DFT results

At the r²SCAN level, Ga4AlInN4SbP in Cm (remark: doubtful: the cell and its end members may not have kept one structure) shows an energy of mixing from Ga4Al2N4SbP and Ga4In2N4SbP in the Cm structure of 55.87 meV/atom.